Simulation summary

[DFT (r2SCAN)] Ti2TaGe6 (C222, No. 21): shear modulus G = 111 GPa, Young's modulus E = 262 GPa, ν = 0.19, theoretical density = 8.31 g cm⁻³, modulus of hydrostatic compression = 138 GPa, universal anisotropy index A^U = 0.13
[DFT (r2SCAN)] Co2Zn11 (I-43m, No. 217): shear modulus G = 55.2 GPa, Young's modulus E = 143 GPa, ν = 0.29, theoretical density = 8.06 g cm⁻³, modulus of hydrostatic compression = 114 GPa, universal anisotropy index A^U = 0.43
[DFT (r2SCAN)] BaUO4 (Pbcm, No. 57): shear modulus G = 40.9 GPa, Young's modulus E = 108 GPa, ν = 0.32, theoretical density = 7.49 g cm⁻³, modulus of hydrostatic compression = 98.9 GPa, universal anisotropy index A^U = 0.86 [expt.: density = 7.56 g/cm³ (orthorhombic, 298 K)]
[DFT (r2SCAN)] NiAs-type CrSb: shear modulus G = 49.1 GPa, Young's modulus E = 121 GPa, ν = 0.24, theoretical density = 6.91 g cm⁻³, modulus of hydrostatic compression = 76.1 GPa, universal anisotropy index A^U = 0.50 [expt.: density = 7.11 g/cm³]
[DFT (r2SCAN)] Rh4Ir5 (I4/mmm): shear modulus G = 205 GPa, Young's modulus E = 510 GPa, ν = 0.25, theoretical density = 18.1 g cm⁻³, modulus of hydrostatic compression = 334 GPa, universal anisotropy index A^U = 0.18
[DFT (r2SCAN)] ScZrIn (P63/mmc): shear modulus G = 46.6 GPa, Young's modulus E = 118 GPa, ν = 0.27, theoretical density = 6.11 g cm⁻³, modulus of hydrostatic compression = 84.0 GPa, universal anisotropy index A^U = 0.17
[DFT (r2SCAN)] Y2Ni7Al12 (P-6, No. 174): shear modulus G = 56.3 GPa, Young's modulus E = 147 GPa, ν = 0.31, theoretical density = 4.90 g cm⁻³, modulus of hydrostatic compression = 127 GPa, universal anisotropy index A^U = 0.67
[DFT (r2SCAN)] Ti2MoPd (P4/mmm, No. 123): shear modulus G = 49.3 GPa, Young's modulus E = 135 GPa, ν = 0.37, theoretical density = 7.92 g cm⁻³, modulus of hydrostatic compression = 173 GPa, universal anisotropy index A^U = 0.84
[DFT (r2SCAN)] BaCu5In (I-4m2): shear modulus G = 19.7 GPa, Young's modulus E = 54.2 GPa, ν = 0.38, theoretical density = 7.84 g cm⁻³, modulus of hydrostatic compression = 74.2 GPa, universal anisotropy index A^U = 2.2
[DFT (r2SCAN)] La3ZnSi (P-1, No. 2): shear modulus G = 12.4 GPa, Young's modulus E = 33.5 GPa, ν = 0.35, theoretical density = 5.76 g cm⁻³, modulus of hydrostatic compression = 33.9 GPa, universal anisotropy index A^U = 3.6
[r2SCAN+rVV10] ordered GaTe0.25Se0.75 (P6_3mc, No. 186): shear modulus G = 19.1 GPa, Young's modulus E = 47.5 GPa, ν = 0.24, theoretical density = 5.15 g cm⁻³, modulus of hydrostatic compression = 25.7 GPa, universal anisotropy index A^U = 2.8
[r2SCAN+rVV10] Y2Ag2Te3Se (Cm, No. 8): shear modulus G = 24.2 GPa, Young's modulus E = 62.5 GPa, ν = 0.29, theoretical density = 6.35 g cm⁻³, modulus of hydrostatic compression = 50.5 GPa, universal anisotropy index A^U = 0.64
[DFT (r2SCAN)] MoNi6Cu (P4/mmm, No. 123): shear modulus G = 97.4 GPa, Young's modulus E = 256 GPa, ν = 0.31, theoretical density = 9.57 g cm⁻³, modulus of hydrostatic compression = 229 GPa, universal anisotropy index A^U = 0.94
[DFT (r2SCAN)] Cr4Ir5Zn (P4/mmm, No. 123): shear modulus G = 123 GPa, Young's modulus E = 312 GPa, ν = 0.27, theoretical density = 15.1 g cm⁻³, modulus of hydrostatic compression = 228 GPa, universal anisotropy index A^U = 1.1
[r2SCAN+rVV10] Cs2PdAs2 (Cmcm): shear modulus G = 10.4 GPa, Young's modulus E = 27.2 GPa, ν = 0.30, theoretical density = 5.23 g cm⁻³, modulus of hydrostatic compression = 22.5 GPa, universal anisotropy index A^U = 0.93
[r2SCAN+rVV10] La3YSb4 (Cmmm, No. 65): shear modulus G = 34.7 GPa, Young's modulus E = 86.9 GPa, ν = 0.25, theoretical density = 6.15 g cm⁻³, modulus of hydrostatic compression = 58.9 GPa, universal anisotropy index A^U = 1.4
[DFT (r2SCAN)] HfZrRh (Cmcm): shear modulus G = 59.6 GPa, Young's modulus E = 158 GPa, ν = 0.32, theoretical density = 10.9 g cm⁻³, modulus of hydrostatic compression = 148 GPa, universal anisotropy index A^U = 0.15
[DFT (r2SCAN)] Ta6Cr5Mn (Immm, No. 71): shear modulus G = 86.7 GPa, Young's modulus E = 229 GPa, ν = 0.32, theoretical density = 13.2 g cm⁻³, modulus of hydrostatic compression = 212 GPa, universal anisotropy index A^U = 0.44
[DFT (r2SCAN)] Mn4AuC2As (P-6m2): shear modulus G = 83.3 GPa, Young's modulus E = 214 GPa, ν = 0.28, theoretical density = 9.06 g cm⁻³, modulus of hydrostatic compression = 165 GPa, universal anisotropy index A^U = 0.02
[DFT (r2SCAN)] LaMn2GeSi (I4mm, No. 107): shear modulus G = 62.4 GPa, Young's modulus E = 149 GPa, ν = 0.20, theoretical density = 6.07 g cm⁻³, modulus of hydrostatic compression = 82.4 GPa, universal anisotropy index A^U = 0.11
[r2SCAN+U] InTaVO6 (C2/c, No. 15): shear modulus G = 81.7 GPa, Young's modulus E = 213 GPa, ν = 0.30, theoretical density = 7.11 g cm⁻³, modulus of hydrostatic compression = 175 GPa, universal anisotropy index A^U = 0.35
[r2SCAN+rVV10] BaAu2SiSe4 (I222, No. 23): shear modulus G = 10.9 GPa, Young's modulus E = 29.6 GPa, ν = 0.36, theoretical density = 6.74 g cm⁻³, modulus of hydrostatic compression = 32.9 GPa, universal anisotropy index A^U = 2.3
[DFT (r2SCAN)] NiRh3Pt4 (I4/mmm, No. 139): shear modulus G = 107 GPa, Young's modulus E = 281 GPa, ν = 0.31, theoretical density = 16.7 g cm⁻³, modulus of hydrostatic compression = 250 GPa, universal anisotropy index A^U = 0.30
[DFT (r2SCAN)] CaIrAl4 (Pmma, No. 51): shear modulus G = 57.5 GPa, Young's modulus E = 142 GPa, ν = 0.23, theoretical density = 5.06 g cm⁻³, modulus of hydrostatic compression = 87.6 GPa, universal anisotropy index A^U = 0.39